First-principles data

Calculations on CrCoO3 (R-3, No. 148) with r2SCAN+U yield a calculated direct gap E_g^dir of 2.41 eV.
Calculations on Cd2Cs2Te2S (C2/m, No. 12) with DFT-HSE06 yield a calculated direct gap E_g^dir of 2.51 eV, a calculated fundamental gap including spin–orbit effects of 2.33 eV and a calculated smallest direct gap including spin–orbit coupling (SOC) of 2.33 eV.
With DFT-HSE06, we obtain for hexagonal Dy(OH)3 (P63/m) (remark: 4f levels left out) a calculated direct gap E_g^dir of 5.50 eV.
Calculations on PuP2IO8 (C2/m, No. 12) with DFT-HSE06 yield a calculated direct gap E_g^dir of 1.59 eV.
With DFT-r2SCAN, we obtain for LaPuO5 (C2/c) a calculated direct gap E_g^dir of 1.75 eV and a calculated fundamental gap including spin–orbit effects of 1.35 eV.
With DFT-HSE06, we obtain for TiVS3 (P21/m) a calculated direct gap E_g^dir of 0.79 eV.
Calculations on CsK3Br4 (Cmmm) with DFT-HSE06 yield a calculated direct gap E_g^dir of 5.51 eV, a calculated fundamental gap including spin–orbit effects of 5.35 eV and a calculated smallest direct gap including spin–orbit coupling (SOC) of 5.35 eV.
Calculations on CdMgNa2Cl6 (R3, No. 146) with DFT-HSE06 yield a calculated direct gap E_g^dir of 5.25 eV and a calculated fundamental gap including spin–orbit effects of 5.16 eV.
Calculations on C10H16Cl2N4O8 (P-1) with r2SCAN+rVV10 yield a calculated direct gap E_g^dir of 5.10 eV.
Calculations on CrLi4O5 (C2/c, No. 15) with DFT-HSE06 yield a calculated direct gap E_g^dir of 2.63 eV and a calculated fundamental gap including spin–orbit effects of 2.56 eV.
With DFT-HSE06, we obtain for TiYNaO4 (Pbcm, No. 57) a calculated direct gap E_g^dir of 4.15 eV and a calculated fundamental gap including spin–orbit effects of 4.14 eV.
With DFT-HSE06, we obtain for Ga11LaSr2O20 (Cm, No. 8) a calculated direct gap E_g^dir of 4.60 eV and a calculated fundamental gap including spin–orbit effects of 4.56 eV.
Calculations on ZnAu2S4O16 (Fdd2, No. 43) with DFT-HSE06 yield a calculated direct gap E_g^dir of 3.60 eV, a calculated fundamental gap including spin–orbit effects of 3.65 eV and a calculated smallest direct gap including spin–orbit coupling (SOC) of 3.67 eV.
Calculations on CaCuHg2F8 (P-1) with DFT-HSE06 yield a calculated direct gap E_g^dir of 4.20 eV and a calculated fundamental gap including spin–orbit effects of 4.01 eV.
Calculations on AuLiF5 (P-1, No. 2) with DFT-HSE06 yield a calculated direct gap E_g^dir of 3.12 eV, a calculated fundamental gap including spin–orbit effects of 2.92 eV and a calculated smallest direct gap including spin–orbit coupling (SOC) of 2.92 eV.
With DFT-HSE06, we obtain for CdNaSbS3 (C2/c, No. 15) a calculated direct gap E_g^dir of 2.62 eV, a calculated fundamental gap including spin–orbit effects of 2.38 eV and a calculated smallest direct gap including spin–orbit coupling (SOC) of 2.55 eV.